DFT results

r2SCAN gives Au_i in amorphous W2C (largest-void insertion with ionic relaxation, mean of the per-site values) (remark: a learned potential made the glass) a QB(Au) at the TS of the lowest-Ea hop of -0.49 e, a Bader atomic volume of Au at the saddle point of the lowest-barrier jump of 17.8 Å³, a local magnetic moment of Au at the transition state of the lowest-barrier jump of 0.0 Bohr magnetons and a NN distance of Au (saddle point, lowest-barrier hop) of 2.22 angstrom.
HSE06 gives a hydrogen interstitial defect (H_i) in zinc-blende gallium phosphide (charge 0, spin 1/2, about C3v symmetry, nucleus: Ga with 4 P at 2.36 Å, 3.87 Å from the atom with the most spin, mean of 3 alike) (remark: this charge is never the stable one; the isotropic part lacks core polarization) a ⁶⁹Ga A-tensor eigenvalue of least magnitude of 56.3 MHz, a gallium-69 hyperfine parameter along the principal axis of second-strongest coupling of 57.5 MHz and a principal value of A(⁶⁹Ga) with the greatest magnitude of 67.5 MHz.
PBEsol gives layered hexagonal (held flat) GaN with Mg on 4.17% of the cation sites and Si on 4.17% of the cation sites (stress-free, one quasi-random Ga44Mg2Si2N48 cell) (remark: not checked against measurements) an a of 3.309 angstrom and a cell parameter c of 4.674 angstrom.
ωB97M-V//ωB97X-D3(BJ) gives gaseous RuF(OH)⁻ (anion of: fluoro(hydroxo)ruthenium) a ground-state 2S + 1 value of 4.